Simulation summary

We ran HSE06 on tetragonal La2MoO6 (I4_1/acd, No. 142) (remark: doubtful: it includes the strain energy of another functional's geometry) and found that its ΔHf is -3.1 eV atom⁻¹.
We ran MACE-MPA-0 (machine-learned potential) on rhombohedral Ta8CoNi3Al12 (R-3m, No. 166) and found that its c44 is 106.7 GPa, its highest Γ-point phonon frequency of the simulation cell is 475.1 cm^-1, its excess enthalpy over a mechanical mixture of R-3m Ta2NiAl3 and R-3m Ta2CoAl3 is 0.612 meV/atom, its VRH Poisson's ratio is 0.253, its aggregate compressional wave velocity VP is 5.957 km/s and its aggregate shear-wave velocity VS is 3.424 km/s.